First-principles data

Within ωB97M-V//r2SCAN+rVV10, the reaction N-H* + Ru(tmm)(CO)3 → N-Ru(CO)3(tmm·H)* (Ru(tmm)(CO)3 = tricarbonyl(trimethylenemethane)ruthenium) at a full inhibitor layer of acetic acid (bound by AcOH + NH2* → C2H3O2* + NH3; 4.3 per nm²) on amorphous Si₃N₄ with surface densities of 4.3 NH₂ and 4.3 NH per nm² (1.16 nm² cell) (remark: not checked against measurements; its edge-sharing tetrahedra may be unusually reactive; one patch of a glass that a learned potential made; other bonds change too; the slab has a lower form) is found to have a ΔE‡ relative to the separated reactants of 2.15 eV, an activation energy from the adsorbed state of 2.87 eV, a ΔE‡ shift of the TS level by the inhibitor (inhibited − uninhibited, best site on each) of 1.60 eV and a ΔE, separated reactants → adsorbed products of 0.72 eV.

Within ωB97M-V//r2SCAN+rVV10, the reaction O-[C4H12NSi]* + Hf(MeCp)2Me(OMe) → O-Hf(MeCp)2(OMe)* + [C4H12NSi]Me (Hf(MeCp)2Me(OMe) = methoxo(methyl)bis(methylcyclopentadienyl)hafnium) at a full inhibitor layer of bis(dimethylamino)dimethylsilane (bound by SiMe2(NMe2)2 + H* → SiC4H12N* + C2H7N; 2.1 per nm²), less one molecule per cell, on amorphous SiO2 with 4.1 OH per nm² (1.45 nm² cell) (remark: not checked against measurements; a higher saddle may lie on the way; from a constrained structure, not a true saddle; one patch of a glass that a learned potential made; the reference layer relaxed to a lower form; the slab has a lower form) is found to have a ΔE‡ relative to the separated reactants of 1.87 eV and an activation energy from the adsorbed state of 2.92 eV.

Within r2SCAN+rVV10, the reaction O-H* + MoO2Cl2 → O-MoO2Cl* + HCl at a full inhibitor layer of butylphosphonic acid (bound by BuPO3H2 + OH* → PC4H10O3* + H2O; 5.4 per nm²) on amorphous Al2O3 with 7.2 OH per nm² (1.11 nm² cell) (remark: not checked against measurements; from a constrained structure, not a true saddle; one patch of a glass that a learned potential made; the reference layer relaxed to a lower form; the slab has a lower form) is found to have a ΔE‡ relative to the separated reactants of 5.07 eV and an activation energy from the adsorbed state of 5.51 eV.

The reaction [C4H10N]* + HfCp(NMe2)3 → NMe2* + [C4H10N]Hf(C5H5)(NMe2)2 (HfCp(NMe2)3 = (cyclopentadienyl)tris(dimethylamido)hafnium) at a full inhibitor layer of butylamine (bound by BuNH2 → C4H10N* + ½ H2; 6.1 per nm²), less one molecule per cell, on bare W(110) (1.48 nm² cell) was studied in rev-vdW-DF2//r2SCAN+rVV10 (remark: not checked against measurements; from a constrained structure, not a true saddle), where its ΔE‡ relative to the separated reactants equals 7.69 eV and its activation energy from the adsorbed state equals 8.33 eV.